monoclinic (P21/c) ZrO2 with Y on 12.5% and Si on 6.25% of cation sites and compensating vacancies on 3.12% of O sites, cell and ions relaxed to zero stress, single Zr26Y4Si2O62 SQS cell / r2SCAN+rVV10 (remark: the monoclinic phase is strongly distorted) / mean Born effective charge of Y 3.91 e / mean Born effective charge of Zr 5.18 e / mean Born effective charge of Si 3.93 e / mean Born effective charge of O -2.55 e